According to r2SCAN, KNiPu$_{2}$S$_{4}$ [Cmcm, no. 63] has a magnetisation of 0.56 T and a spin polarisation at Fermi level of 100 %.
According to GW (G0W0 from r2SCAN), wurtzite-stannite CZSiS has a quasiparticle weight at valence top of 0.73 and a quasiparticle weight at conduction bottom of 0.79.
At the r2SCAN level, L12 Ni$_{3}$Pd shows a reflectance (450 nm) of 70 %, a reflectance (550 nm) of 72 %, a reflectance (633 nm) of 73 % and a reflectance (650 nm) of 73 %.
At the r2SCAN+U level, AcBiCr$_{2}$O$_{6}$ [R3, no. 146] shows a sizes of spin moments (with spin-orbit coupling, Cr) of 2.38 μB.
According to r2SCAN, Ti$_{3}$Rh$_{2}$Pt [Cmmm, no. 65] has a field gradient Vzz (Rh) of 4.10 ×10²¹ V/m² and a field gradient's asymmetry (Rh) of 0.05.
At the r2SCAN+rVV10 level, C$_{18}$H$_{20}$CuN$_{2}$O$_{10}$S$_{2}$ [P-1, no. 2] shows a site moments (N) of 0.05 μB and a site moments (Cu) of 0.65 μB.
According to r2SCAN, Ca$_{4}$ZnIn$_{3}$ [P4/mmm, no. 123] has a plasma frequency of 5.50 eV, a rms Fermi velocity of 8.26 ×10⁵ m/s, a resistivity times mean free path of 14.3 ×10⁻¹⁶ Ω m², a lowest plasma frequency of 4.65 eV, a highest plasma frequency of 5.87 eV and a resistivity times mean free path along best axis of 12.7 ×10⁻¹⁶ Ω m².
According to r2SCAN, ordered MgIn$_{1.75}$Al$_{0.25}$ [P-3m1, no. 164] has a states at the Fermi level per eV per atom of its element (In 5s) of 0.14, a states at the Fermi level per eV per atom of its element (In 5p) of 0.38 and a states at the Fermi level per eV per atom of its element (Al 3p) of 0.24.